First-principles data

Task: estimate the ωB97M-V//ωB97X-D3(BJ) result for the gas-phase ion-pair formation e⁻ + GaMe2(dmae) → GaMe2⁻ + dmae⁺ (rearranged) + e⁻ (dmae: 2-dimethylaminoethoxo) (remark: not checked against measurements).
Answer: thermochemical threshold energy at 0 K 8.58 eV

Task: estimate the B2GP-PLYP-D3(BJ)//ωB97X-D3(BJ) result for the gas-phase ion-pair formation e⁻ + AlMe2(hfac) → AlMe2⁺ + hfac⁻ + e⁻ (hfac: hexafluoroacetylacetonato) (remark: not checked against measurements).
Answer: thermochemical threshold energy at 0 K 8.08 eV

Q: What does PBE0-D3(BJ)//ωB97X-D3(BJ) give for H atom loss from gaseous BH2(AsH3) upon electron attachment, with rearrangement of the BH(AsH3)⁻ fragment (remark: not checked against measurements; the neutral has a lower form)?
A: The thermochemical threshold energy at 0 K is 0.48 eV.

Task: estimate the r²SCAN-D4//ωB97X-D3(BJ) result for the gas-phase DEA reaction IF2 + e⁻ → IF + F⁻ (remark: not checked against measurements).
Answer: thermochemical threshold energy at 0 K -0.89 eV

Q: What does CCSD(T)//ωB97X-D3(BJ) give for the gas-phase ion-pair formation e⁻ + BCl2I → BClI⁺ + Cl⁻ + e⁻ (remark: not checked against measurements)?
A: The thermochemical threshold energy at 0 K is 8.45 eV.

Task: estimate the B2GP-PLYP-D3(BJ)//ωB97X-D3(BJ) result for the gas-phase dissociative electron attachment e⁻ + Si(nPr)Cl2 → Si(nPr)Cl + Cl⁻ (remark: not checked against measurements).
Answer: thermochemical threshold energy at 0 K -0.10 eV

Task: estimate the PBE0-D3(BJ)//ωB97X-D3(BJ) result for the gas-phase electron-impact dissociative ionization InS + e⁻ → S⁺ + In + 2e⁻ (remark: not checked against measurements).
Answer: thermochemical threshold energy at 0 K 13.49 eV

Q: What does PBE0-D3(BJ)//ωB97X-D3(BJ) give for Cl⁺ fragment ion production via e⁻ + MoCl4(NH2) → MoCl3(NH2) + Cl⁺ + 2e⁻ in the gas phase (remark: not checked against measurements)?
A: The thermochemical threshold energy at 0 K is 15.47 eV.

Q: What does B2GP-PLYP-D3(BJ)//ωB97X-D3(BJ) give for the gas-phase dissociative electron attachment e⁻ + TiCl3(SMe) → TiCl2(SMe) + Cl⁻ (remark: not checked against measurements)?
A: The thermochemical threshold energy at 0 K is 0.76 eV.

Task: estimate the CCSD(T)//ωB97X-D3(BJ) result for the gas-phase dissociative electron attachment e⁻ + SiH3Et → SiH2Et + H⁻ (remark: not checked against measurements).
Answer: thermochemical threshold energy at 0 K 3.21 eV

Task: estimate the B2GP-PLYP-D3(BJ)//ωB97X-D3(BJ) result for the gas-phase dissociative ionization e⁻ + MoCl4(OiPr) → MoCl3(OiPr) + Cl⁺ + 2 e⁻ (remark: not checked against measurements).
Answer: thermochemical threshold energy at 0 K 15.47 eV

Q: What does PBE0-D3(BJ)//ωB97X-D3(BJ) give for the gas-phase dissociative ionization e⁻ + NHSiMe3 → SiMe3 + NH⁺ + 2 e⁻ (parent molecule: trimethylsilylaminyl radical) (remark: not checked against measurements; a ground state's spin is unsure)?
A: The thermochemical threshold energy at 0 K is 17.52 eV.